First-principles data

Ti₅Mn₃C (space group P4/mmm) by PBEsol → formation energy per atom -0.37 eV atom⁻¹
Ag₂HfIrO₅ (space group C2/m) by r²SCAN → mean atomic volume 13.0 Å^3/atom